Calculated properties

Calculations on a single O$_2$ molecule in an interstitial position in amorphous 1:5 In-Ga oxide (Fermi level at the CBM, referenced to gas-phase O$_2$) with DD-PBE0 (remark: a learned potential made the glass; not checked against measurements, and a related check on crystals missed; without dispersion) yield a standard deviation of the defect formation energy over void-adjacent sites (q = 0) of 0.29 eV, a standard deviation of the defect formation energy over void-adjacent sites (q = -1) of 0.32 eV and a standard deviation of the defect formation energy over void-adjacent sites (q = -2) of 0.33 eV.